{"formula": "the reaction Ti(CH3)2Cp2* → Ti(CH2)(CH3)Cp2* + H* on Si/Ti-terminated Ti5Si3(0001)", "xc": "r2SCAN+rVV10//rev-vdW-DF2", "remark": "this method puts whole depositions too far uphill; run without spin, with rev-vdW-DF2's change with spin added; the program warned about an electronic state; a bond is so stretched that an adsorbate may be little more than its pieces; an adsorbate's ring lies on the surface, and has nearly left its metal", "reaction energy (each species adsorbed separately) [eV]": -1.88}